Crystal, Case, Functional, Remark, "Voltage on the top electrode that equalizes the depths of the two ferroelectric wells, to first order [V]"
a shorted capacitor of tetragonal (P4mm) KNbO3 (001) between Al(001) electrodes, "16 cation planes thick, ending in NbO2 below and KO above, fcc Al strained to fit the film, abrupt single-domain model", r²SCAN+rVV10, "not checked against measurements; an electrode reconstructed; carriers spilled into the film in r2SCAN+rVV10, so barriers and fields reflect a pinned band edge, not the interface", -0.05